Simulation summary

When a neutral cadmium vacancy (V_Cd) (site 1 of 2) in MgCd3Te4 (space group I-42m, No. 121) (40-site supercell) is calculated with DFT-r2SCAN, the mean outward shift of the defect site's first shell of neighbours is -0.229 Å and the largest shift of a host atom is 0.231 Å.